DFT results

PBEsol on r2SCAN geometries run on non-crystalline SiO2 with F, in reconstructed form, one impact of a neutral 50 eV Ar atom, incident at 30° from the normal, on a line that passes 1.24 Å from O 2.6 Å below the top and 1.90 Å from Si 4.0 Å below the top, slab at 0 K, at the moment of the greatest force on the projectile (remark: not checked against measurements; one trajectory, not a mean; a learned potential made the glass) finished: E_pot − E_pot(slab at rest, projectile at ∞) = 7.37 eV
r2SCAN+rVV10 on r2SCAN geometries run on initially bare Si(100), with buckled dimers (p(2×2)), after adding 13.5 F per nm², one impact of a neutral 50 eV Ar atom, incident at 30° from the normal, on a line that passes 1.53 Å from F 1.0 Å above the top and 1.74 Å from F 0.9 Å above the top, slab at 0 K, at the moment of the greatest force on the projectile (remark: not checked against measurements; one trajectory, not a mean) finished: E_pot − E_pot(slab at rest, projectile at ∞) = 17.80 eV
r2SCAN meta-GGA run on Cl/Si0.5Ge0.5(100)-(2×1) at a coverage of 1 Cl per dimer atom, one impact of a neutral 25 eV Ar atom, incident along the normal, aimed at a point 0.1 Å from the highest Si atom, on a line that passes 0.64 Å from Cl 1.9 Å above the top and 0.10 Å from Si at the top, slab at 0 K, at the moment of the greatest force on the projectile (remark: not checked against measurements; one trajectory, not a mean) finished: E_pot − E_pot(slab at rest, projectile at ∞) = 11.57 eV
r2SCAN meta-GGA run on free monolayer of h-BN, one impact of a neutral 15 eV Ar atom, incident along the normal, aimed at a point 0.1 Å from the middle of the widest gap between the top atoms, on a line that passes 1.35 Å from N at the top and 1.38 Å from B at the top, slab at 0 K, at the moment of the greatest force on the projectile (remark: not checked against measurements; one trajectory, not a mean) finished: E_pot − E_pot(slab at rest, projectile at ∞) = 8.90 eV
r2SCAN meta-GGA run on amorphous InGaZnO4 with no surface termination, one impact of a neutral 25 eV Ar atom, incident along the normal, on a line that passes 0.86 Å from O 2.0 Å below the top and 1.02 Å from Zn 2.0 Å below the top, slab at 0 K, at the moment of the greatest force on the projectile (remark: not checked against measurements; one trajectory, not a mean; a learned potential made the glass) finished: E_pot − E_pot(slab at rest, projectile at ∞) = 14.25 eV
r2SCAN meta-GGA run on initially bare W(110) after adding 14.2 F per nm², one impact of a neutral 25 eV Ar atom, incident along the normal, on a line that passes 1.68 Å from F 1.6 Å above the top and 1.37 Å from F 1.3 Å above the top, slab at 0 K, at the moment of the greatest force on the projectile (remark: not checked against measurements; one trajectory, not a mean) finished: E_pot − E_pot(slab at rest, projectile at ∞) = 14.95 eV
r2SCAN+rVV10 on r2SCAN geometries run on hydroxylated monoclinic HfO2(-111), with 2.3 terminal OH, 2.3 bridging OH and 2.3 H2O per nm², one impact of a neutral 25 eV Ar atom, incident along the normal, aimed at a point 0.1 Å from the highest Hf atom, on a line that passes 1.78 Å from O 1.0 Å below the top and 0.10 Å from Hf 2.1 Å below the top, slab at 0 K, at the moment of the greatest force on the projectile (remark: not checked against measurements; one trajectory, not a mean) finished: E_pot − E_pot(slab at rest, projectile at ∞) = 19.91 eV
r2SCAN+rVV10 on r2SCAN geometries run on bare MgO(100), one impact of a neutral 25 eV Ar atom, incident along the normal, aimed at a point 0.1 Å from the highest Mg atom, on a line that passes 0.10 Å from Mg at the top and 0.09 Å from O 2.1 Å below the top, slab at 0 K, at the moment of the greatest force on the projectile (remark: not checked against measurements; one trajectory, not a mean) finished: E_pot − E_pot(slab at rest, projectile at ∞) = 11.10 eV